Simulation summary

InGeSiAs [I212121]
functional: DFT-r2SCAN
net spin moment: 0.00 μ_B/atom